| formula | space group | system | functional | result |
|---|---|---|---|---|
| Li2ZnGeO4 | Pc | element: Ge | r²SCAN+rVV10, harmonic | RMS displacement of Ge along one axis at 298 K (r2SCAN+rVV10) 0.072 angstrom |
| Ca2LaNbN4 | Cm | - | DFT-r2SCAN | average volume per atom 15.8 Å³ per atom |